Within r²SCAN, Al2Ba3Ge2 (space group Immm) (r²SCAN geometry, a < b < c setting) is found to have a ρ₀λ product along a (constant mean free path approximation) of 23.9 ×10⁻¹⁶ Ω m², a ρ₀λ product along b (constant mean free path approximation) of 43.5 ×10⁻¹⁶ Ω m², a ρ₀λ product along c (constant mean free path approximation) of 464 ×10⁻¹⁶ Ω m² and a resistivity times electron mean free path (same λ for all states, from the directional mean of the conductivity) of 44.8 ×10⁻¹⁶ Ω m².